First-principles data

HfPd4Al (I4/mmm) by r2SCAN → net spin moment 0.00 μB/atom
Cs$_4$KNiO$_4$ (P2$_1$/c) by r2SCAN+U (remark: the magnetic order is undecided) → net spin moment 0.30 μB/atom
Cu$_3$Mg$_2$O$_6$Sb (R$\bar{3}$c) by r2SCAN+rVV10 → net spin moment 0.00 μB/atom
Nb13Ge3 (Fm-3) by r2SCAN → net spin moment 0.00 μB/atom
Cl$_3$Cs$_2$GeI (Pnma) by r2SCAN+rVV10 → net spin moment 0.00 μB/atom
Ac$_2$O$_8$Si$_2$Sr (R$\bar{3}$m) by r2SCAN+rVV10 → net spin moment 0.00 μB/atom
MgAl3(NO2)F12 (R-3m) by r2SCAN+rVV10 → net spin moment 0.00 μB/atom
Al$_2$GaMnSb$_3$Se (R3m) by HSE06 → net spin moment 0.00 μB/atom
TmGaF6 (Fm-3m) by r2SCAN (remark: 4f moments left out) → net spin moment 0.00 μB/atom
NaBrO3 (P2_13) by r2SCAN+rVV10 → net spin moment 0.00 μB/atom
NbSe (R$\bar{3}$m) by r2SCAN (remark: the magnetic order is undecided) → net spin moment 0.00 μB/atom
CdZnTeS (R3m) by HSE06 → net spin moment 0.00 μB/atom